formula, space group, theory, remark, energy of formation [eV/atom]
HfMoSi, F4̄3m, PBE, -, 0.35
SbWAs3, R-3c, PBEsol, -, 0.25
Li2MnCr3O8, P63mc, r2SCAN, doubtful: it includes the strain energy of another functional's geometry, -2.27
Dy₃Ir₂Ni₃, P6₃/mmc, PBE, -, -0.55
L11 NiCu, R-3m, vdW-DF2, -, 0.02
LaAlSi₂O₇, C2, revTPSS, doubtful: it includes the strain energy of another functional's geometry, -3.02
Ge₅C₃, P4̄3m, PET-MAD-S 1.6 (machine-learned potential), -, 0.59
NbSeTe, P6₃mc, r2SCAN, doubtful: it includes the strain energy of another functional's geometry, -0.73